Simulation summary

We ran GGA-PBEsol on monoclinic ordered AgAlS0.5Se1.5 (space group C2, no. 5) and found that its bulk modulus B is 48 GPa.

When cubic tin ruthenium germanide (SnRuGe) (space group F-43m, no. 216) is calculated with AM05, the bulk modulus B is 132 GPa.